DFT results

r2SCAN+U shifted to the HSE06 gap gives NpNiNa2O6 (I4/mmm) a refractive index for 589 nm light polarised normal to the c axis of 3.67 and a refractive index along the c axis at 589 nm of 2.51.
r2SCAN shifted to the HSE06 gap predicts that Li6H4O (Cmcm) has a refractive index na at 589 nm of 1.84, a refractive index nb at 589 nm of 1.86 and a refractive index along the c axis at 589 nm of 1.85.
r2SCAN+rVV10 shifted to the HSE06 gap predicts that Sr8As5I (I-4) has a refractive index for 589 nm light polarised normal to the c axis of 3.40 and a refractive index along the c axis at 589 nm of 3.48.
r2SCAN+U shifted to the HSE06 gap predicts that CaNi2O4 (I41/amd) has a refractive index for 589 nm light polarised normal to the c axis of 2.70 and a refractive index along the c axis at 589 nm of 2.42.
r2SCAN+rVV10 shifted to the HSE06 gap gives PuAg3Br7 (Cm) a principal index of refraction at λ = 589 nm with vibration direction 4° from c of 1.96, a refractive index nb at 589 nm of 2.17 and an index of refraction at 589 nm approximately perpendicular to the bc-plane of 2.26.
r2SCAN+rVV10 shifted to the HSE06 gap gives Na2AgRhBr6 (R3) a refractive index for 589 nm light polarised normal to the c axis of 2.51 and a refractive index along the c axis at 589 nm of 2.57.
r2SCAN shifted to the HSE06 gap gives CrLaO4F (C2/m) a refractive index nb at 589 nm of 1.90, an index of refraction at 589 nm approximately perpendicular to the bc-plane of 1.99 and a principal index of refraction at λ = 589 nm with vibration direction 3° from c of 2.01.
r2SCAN shifted to the HSE06 gap predicts that NaSc(HPO4)2 (Cc) has a principal index of refraction at λ = 589 nm with vibration direction 9° from c of 1.58, a refractive index nb at 589 nm of 1.60 and an index of refraction at 589 nm approximately perpendicular to the bc-plane of 1.60.
r2SCAN+rVV10 shifted to the HSE06 gap predicts that Tl4TmY3S8 (R-3m) has a refractive index for 589 nm light polarised normal to the c axis of 2.70 and a refractive index along the c axis at 589 nm of 2.81.
r2SCAN+rVV10 shifted to the HSE06 gap predicts that C7H8N2O8 (P-1) has a 589 nm refractive index along an indicatrix axis inclined at 53° to a of 1.52, a 589 nm refractive index along an indicatrix axis inclined at 38° to a of 1.81 and a principal index of refraction at λ = 589 nm with vibration direction 36° from c of 1.91.
r2SCAN shifted to the HSE06 gap gives NaIF4 (I4/mcm) a refractive index for 589 nm light polarised normal to the c axis of 1.63 and a refractive index along the c axis at 589 nm of 1.80.
r2SCAN shifted to the HSE06 gap with spin–orbit coupling gives Li2AtBr (P3m1) a refractive index for 589 nm light polarised normal to the c axis of 1.89 and a refractive index along the c axis at 589 nm of 1.90.
r2SCAN+rVV10 shifted to the HSE06 gap gives PrFe(CN)6·4H2O (Cmcm) a refractive index na at 589 nm of 1.68, a refractive index nb at 589 nm of 1.66 and a refractive index along the c axis at 589 nm of 1.65.
r2SCAN shifted to the HSE06 gap gives SnPbCa2S4 (P2/m) a refractive index na at 589 nm of 2.96, a refractive index nb at 589 nm of 2.96 and a n(589 nm, E ⊥ ab) of 3.02.
r2SCAN+rVV10 shifted to the HSE06 gap gives ordered Cs1.5Rb0.5AuH3 (P-3m1) a refractive index for 589 nm light polarised normal to the c axis of 2.04 and a refractive index along the c axis at 589 nm of 1.91.
r2SCAN+rVV10 shifted to the HSE06 gap predicts that C12H12CdO6 (C2/c) has a 589 nm refractive index along an indicatrix axis inclined at 12° to a of 1.85, a principal index of refraction at λ = 589 nm with vibration direction 18° from c of 2.10 and a refractive index nb at 589 nm of 2.27.
r2SCAN shifted to the HSE06 gap gives GdSb2O4I (P4/mmm) a refractive index for 589 nm light polarised normal to the c axis of 3.05 and a refractive index along the c axis at 589 nm of 2.81.
r2SCAN+rVV10 shifted to the HSE06 gap gives Sn2TeS6 (P-31m) a refractive index for 589 nm light polarised normal to the c axis of 4.72 and a refractive index along the c axis at 589 nm of 3.50.
r2SCAN+rVV10 shifted to the HSE06 gap predicts that C10H7ClO (Pna2_1) has a refractive index na at 589 nm of 2.07, a refractive index nb at 589 nm of 2.14 and a refractive index along the c axis at 589 nm of 1.75.
r2SCAN+rVV10 shifted to the HSE06 gap gives C10H11ClO2 (P-1) a 589 nm refractive index along an indicatrix axis inclined at 38° to a of 1.59, a RI at 589 nm (vibration direction 47° from b) of 1.82 and a principal index of refraction at λ = 589 nm with vibration direction 43° from c of 2.04.
r2SCAN shifted to the HSE06 gap gives YLaS3 (P2_1/m) a 589 nm index of refraction with vibration direction nearly normal to (001) of 2.73, a refractive index nb at 589 nm of 2.73 and a 589 nm refractive index along an indicatrix axis inclined at 4° to a of 2.75.
r2SCAN shifted to the HSE06 gap gives K6CuSi2O8 (P-1) a 589 nm refractive index along an indicatrix axis inclined at 40° to a of 1.55, a principal index of refraction at λ = 589 nm with vibration direction 48° from c of 1.57 and a principal index of refraction at λ = 589 nm with vibration direction 46° from c of 1.63.
r2SCAN+rVV10 shifted to the HSE06 gap predicts that LaTlK2Br6 (R3) has a refractive index for 589 nm light polarised normal to the c axis of 1.80 and a refractive index along the c axis at 589 nm of 1.78.
r2SCAN shifted to the HSE06 gap gives RaPtPoO6 (P312) a refractive index for 589 nm light polarised normal to the c axis of 2.64 and a refractive index along the c axis at 589 nm of 2.12.
r2SCAN+U shifted to the HSE06 gap predicts that MnTlF6 (P-1) has a RI (λ = 589 nm, close to the ac-plane normal) of 1.62, a 589 nm refractive index along an indicatrix axis inclined at 49° to a of 1.66 and a principal index of refraction at λ = 589 nm with vibration direction 24° from c of 1.73.
r2SCAN+rVV10 shifted to the HSE06 gap gives Ba3MnS5 (I4/mcm) a refractive index for 589 nm light polarised normal to the c axis of 2.37 and a refractive index along the c axis at 589 nm of 2.34.
r2SCAN shifted to the HSE06 gap with spin–orbit coupling predicts that NaBiF4 (P4/mmm) has a refractive index for 589 nm light polarised normal to the c axis of 1.72 and a refractive index along the c axis at 589 nm of 1.69.
r2SCAN shifted to the HSE06 gap gives Mn2La2O3Se2 (I4/mmm) a refractive index for 589 nm light polarised normal to the c axis of 2.51 and a refractive index along the c axis at 589 nm of 2.40.
r2SCAN+rVV10 shifted to the HSE06 gap gives ZnTlCsBr4 (P2_1/m) a refractive index nb at 589 nm of 1.93, a 589 nm refractive index along an indicatrix axis inclined at 40° to a of 1.97 and a principal index of refraction at λ = 589 nm with vibration direction 17° from c of 1.98.
r2SCAN+rVV10 shifted to the HSE06 gap predicts that C24H22CuN4O8 (P-1) has a 589 nm refractive index along an indicatrix axis inclined at 30° to a of 1.60, a principal index of refraction at λ = 589 nm with vibration direction 43° from c of 1.73 and a RI at 589 nm (vibration direction 40° from b) of 1.86.
r2SCAN shifted to the HSE06 gap gives ScCuSrTe2S (Cmcm) a refractive index na at 589 nm of 3.47, a refractive index nb at 589 nm of 3.36 and a refractive index along the c axis at 589 nm of 3.30.
r2SCAN+rVV10 shifted to the HSE06 gap predicts that UTlK2S4 (P2/m) has a 589 nm refractive index along an indicatrix axis inclined at 29° to a of 2.30, a refractive index nb at 589 nm of 2.58 and a principal index of refraction at λ = 589 nm with vibration direction 10° from c of 2.87.